Calculations on Fe_Ga–S_O in β-Ga₂O₃ (lowest formation energy configuration for each q) with r2SCAN meta-GGA (remark: the supercell may bias an open shell's anisotropy; not checked against measurements) yield a slope of the defect formation energy versus biaxial strain in the (001) plane (tensile positive) for charge state 0 of -133 meV/% and a strain derivative of the defect formation energy under uniaxial tension along [100], charge state 0 of -12 meV/%. Calculations on C_Si–Ge_Si in quartz (SiO₂) in P3₂21, No. 154 (lowest formation energy configuration for each q) with r2SCAN meta-GGA (remark: the supercell may bias an open shell's anisotropy; not checked against measurements) yield a dE_f/dε_∥ ((001) biaxial strain, tension positive, charge state +1, E_F = E_VBM) of 59 meV/%, a strain derivative of the defect formation energy for uniaxial stress along [100] (tensile strain positive), charge state +1, E_F at the VBM, minimum over defect orientations of 1 meV/% and a max. dE_f/dε over orientations (uniaxial stress ∥ [100], tensile ε > 0, q = +1, E_F = E_VBM) of 63 meV/%. Calculations on La_Hf–Hᵢ in hafnon (HfSiO₄) (lowest formation energy configuration for each q) with HSE06 hybrid DFT (remark: the supercell may bias an open shell's anisotropy; not checked against measurements) yield a dE_f/dε_∥ ((001) biaxial strain, tension positive, charge state +2, E_F = E_VBM) of -287 meV/%, a strain derivative of the defect formation energy for uniaxial stress along [100] (tensile strain positive), charge state +2, E_F at the VBM, minimum over defect orientations of -155 meV/% and a max. dE_f/dε over orientations (uniaxial stress ∥ [100], tensile ε > 0, q = +2, E_F = E_VBM) of -118 meV/%. Calculations on C_O–N_O in corundum (Al₂O₃) (lowest formation energy configuration for each q) with DD-r2SCAN (remark: the supercell may bias an open shell's anisotropy; not checked against measurements) yield a slope of the defect formation energy versus biaxial strain in the (001) plane (tensile positive) for charge state 0 of -228 meV/%, a lowest slope of formation energy vs. tensile strain among defect orientations, uniaxial stress along [100], charge 0 of -109 meV/% and a strain derivative of the defect formation energy for uniaxial stress along [100] (tensile strain positive), charge state 0, maximum over defect orientations of -49 meV/%. Calculations on N on O's site next to Nb on Hf's site in monoclinic HfO2 in P21/c (in its lowest form at each charge) with r2SCAN meta-GGA (remark: the pair may not be bound; the supercell may bias an open shell's anisotropy; not checked against measurements) yield a dE_f/dε_∥ ((001) biaxial strain, tension positive, charge state -2, E_F = E_VBM) of -107 meV/% and a strain sensitivity of the charged-state formation energy at the VBM, q = -2, uniaxial tensile stress along [100], signed per unit tensile strain of -121 meV/%. Calculations on F_O–Sc_Zr in monoclinic ZrO₂ (lowest formation energy configuration for each q) with HSEsol (remark: the supercell may bias an open shell's anisotropy; not checked against measurements) yield a dE_f/dε_∥ ((001) biaxial strain, tension positive, charge state +1, E_F = E_VBM) of 9 meV/% and a strain sensitivity of the charged-state formation energy at the VBM, q = +1, uniaxial tensile stress along [100], signed per unit tensile strain of 17 meV/%. With HSE06 hybrid DFT, we obtain for B on Mg's site next to Na on Mg's site in MgO in Fm-3m (in its lowest form at each charge) (remark: the supercell may bias an open shell's anisotropy; not checked against measurements) a (dE_f/dε_∥)_min over orientations, (001) biaxial strain, tension positive, q = +1, E_F = E_VBM of -156 meV/%, a biaxial strain coefficient of the defect formation energy ((001) plane, tensile positive), highest value over all orientations, charge state +1, Fermi energy at the valence-band edge of -110 meV/%, a strain derivative of the defect formation energy for uniaxial stress along [110] (tensile strain positive), charge state +1, E_F at the VBM, minimum over defect orientations of -93 meV/% and a max. dE_f/dε over orientations (uniaxial stress ∥ [110], tensile ε > 0, q = +1, E_F = E_VBM) of -25 meV/%. Calculations on B_Si–N_O in Si₂N₂O in Cmc2₁, No. 36 (lowest formation energy configuration for each q) with r2SCAN meta-GGA (remark: the supercell may bias an open shell's anisotropy; not checked against measurements) yield a slope of the defect formation energy versus biaxial strain in the (001) plane (tensile positive) for charge state 0 of 86 meV/% and a strain derivative of the defect formation energy under uniaxial tension along [100], charge state 0 of 37 meV/%.